Calculated properties

formula & system & theory & remark & energy of the pre-reaction complex relative to the gas-phase molecule and the bare glass [eV] \\
\hline
hydrogenated amorphous silicon, with 10% H (modelled as H12Si108) & reaction Si-Si + NH3 → Si-NH2 + H-Si of one molecule with one Si-Si bond, at one 2.49 Å bond picked for a low transition state, with the attacked Si bonded to 4 Si, and the leaving Si to 4 Si at angles of 82°, 111° and 132° to the bond & r²SCAN on r²SCAN+rVV10 geometries & not checked against measurements; a learned potential made the glass; some cells of the glass have a lower form & 0.31 \\